Simulation summary

* monoclinic C15H18Br3ClO3 (C2, #5): r2SCAN+rVV10 ⟨q_Bader⟩(C) 0.22 e, ⟨q_Bader⟩(H) 0.04 e
* Na3Ce2MnS6 (C2/m): r2SCAN meta-GGA ⟨q_Bader⟩(Na) 0.86 e, ⟨q_Bader⟩(Ce) 1.95 e, ⟨q_Bader⟩(Mn) 1.30 e, ⟨q_Bader⟩(S) -1.30 e